Within r²SCAN+rVV10 on r²SCAN geometries, cleavage through a sheet of Mo on Ti sites in the (100) plane of TiN in Fm-3m (2.79 Mo per nm² or 1 per 4 primitive cells of the plane, neutral cell, cut between atomic planes 2.12 Å apart, with Ti and N outermost on both sides) (remark: not checked against measurements) is found to have a change in the work of rigid separation from the pure host value, per molybdenum atom of 0.16 eV, a maximum traction under rigid separation (estimated at the r2SCAN peak-traction opening) of 35.2 GPa and a relative change in cohesive strength vs. the pure crystal (estimated at the r2SCAN peak-stress separation) of 3.5 %.